Calculated properties

DFT-PBEsol gives the tetragonal Mg2ScZn (110) surface (space group #99) (t_film = 13.3 Å) a work function of 3.62 eV.

DFT-r2SCAN gives a (11-20) thin film of LaZrPd2Sb2 (~9 Å thick, indexed on the ordered crystal's axes, outermost La replaced by Ce) (remark: doubtful: the cells may be in different spin or electronic states, so their differences needn't come from the stated change) a work function of 3.78 eV.

BEEF-vdW gives the monoclinic TiVS3 (100) surface (space group #11) (t_film = 11.4 Å) a work function of 5.17 eV.

vdW-DF3-opt1 gives the orthorhombic Ti3Pt2NiGe3 (010) surface (space group #44) (t_film = 12.3 Å) a work function of 4.46 eV.

GAM gives the tetragonal ScTi2PtN (100) surface (space group #140) (t_film = 11.4 Å) a work function of 3.10 eV.

HISS+SOC predicts that the (101) surface of HfTaGe (space group P4/nmm) (10.2 Å film) has a work function of 3.52 eV.

vdW-DF3-opt1 predicts that the rhombohedral AgRu (11-20) surface (space group #166) (t_film = 9.5 Å) has a work function of 4.62 eV.

DFT-HSE06 gives the trigonal IrCo4Pt (10-10) surface (space group #164) (t_film = 11.3 Å) a work function of 4.61 eV.

DFT (LDA) predicts that the (100) surface of Zr4N3 (space group I4/mmm) (4.5 Å film) (remark: doubtful) has a work function of 2.51 eV.

DFT-PBEsol predicts that a (11-20) thin film of RuAgCu2 (about 8 Å thick, with rhodium in place of the outermost silver) has a work function of 4.64 eV.

DFT-r2SCAN predicts that the point defect Cl_{Te} in a sheet of Sc2PTe2 (x_Cl = 4.17%) (remark: doubtful) has a work function of 5.34 eV.

DFT (LDA) gives the rhombohedral ScPt3Ga3 (0001) surface (space group #148) (t_film = 11.7 Å) a work function of 2.90 eV.

WC predicts that the cubic Li2NiIn (110) surface (space group #216) (t_film = 10.8 Å) has a work function of 3.84 eV.

DFT-HSE06 gives the monoclinic La2PdNiCu (110) surface (space group #11) (t_film = 14.1 Å) a work function of 2.78 eV.

DFT-r2SCAN predicts that the (110) surface of Sc5Sb4S (space group I4/mmm) (11.4 Å film) has a work function of 4.03 eV.

r²SCAN+SOC gives the (110) surface of rock-salt InAs (space group Fm-3m) (16.0 Å film) a work function of 4.75 eV. When InAs (F-43m) is measured, the work function is 4.9 eV (single crystal, (110) face, cleaved facet).